Q: What does PBEsol+DMFT give for Mn₃Cr₈Si₅ (Pm3̄m)?
A: The maximum dynamically screened moment of a d shell in the paramagnetic state is 1.794 μ_B, the instantaneous d-shell moment (maximum over sites) is 2.479 μ_B and the ratio of the quasiparticle effective mass to the band mass is 2.589.

Q: What does r2SCAN+D3(BJ) give for a neutral vacant Nb site (VNb) (site 2 of 2) in Ti₄Nb₃Pd (Pmmm) (relative to the pure elements, supercell of 32 atoms) (remark: doubtful: it includes the strain energy of another functional's geometry)?
A: The defect formation energy is 1.9 eV.

Task: estimate the DFT-LDA result for a substitutional Zr impurity at the Nb site (ZrNb) in Ti₂NbB₄ (Immm) (substitution level 1/5).
Answer: electronic density of states near the Fermi level (within about 0.4 eV) 0.339 states/eV per atom

Q: What does PET-OMat-S (machine-learned potential) give for Sr₂Ca₂SiGe₃N₄ (Pm) (remark: doubtful: the cell and its end members may not have kept one structure)?
A: The energy of mixing ΔE_mix (reference states: SrCaGe₂N₂ and SrCaSi₂N₂, both in space group P21/m) is 9.001 meV per atom.

Q: What does r2SCAN+SOC give for a V₃Mo(110) slab (Fm3̄m) (d_slab = 8.5 Å) (remark: doubtful: it includes the strain energy of another functional's geometry)?
A: The surface energy per unit area is 2.7 J/m^2.

Q: What does BEEF-vdW give for a (110)-oriented film of Ru₄CuAl₅ (~9 Å thick ({310} of the parent cubic lattice))?
A: The electronic density of states near the Fermi level (within about 0.2 eV) is 0.676 states/eV per atom.

Task: estimate the HSE result for the (010) surface of Ti2VSi2Ge (Cmmm) (8.6 Å film).
Answer: vacuum work function 3.8 eV

Task: estimate the BEEF-vdW result for a neutral O vacancy (next to 2 Ga and 1 Sb) in MnGa2SbO8 (Cmmm) (24-atom cell).
Answer: electronic density of states near the Fermi level (within about 0.4 eV) 0.023 states/eV per atom, electron spin polarization in an energy window around EF 15.19 %, net spin magnetic moment per cell 6 μ_B and largest on-site spin moment 2.737 μ_B